Simulation summary

formula, symmetry, system, theory, remark, result
BiOsBa2O6, R-3, +1.5% uniaxial strain along [1-100], MACE-MPA-0 (machine-learned potential), not the ground state, lowest optical phonon at the zone centre (negative if imaginary) 51.99 cm⁻¹
AlCu, Pmmm, on the lattice of PtAl, rVV10+SOC, without LO-TO splitting, highest zone-center phonon frequency 186 cm-1
CrMo3, Immm, "+2% biaxial strain in the (001) plane, other dimensions held", r²SCAN+rVV10, -, density of states within about 0.2 eV of the Fermi level 0.630 states/eV per atom; mean Fermi velocity 6.160 10⁵ m/s
ZnHg3S2Te2, Amm2, -, HSE06, -, mean electron effective mass 0.04 m_e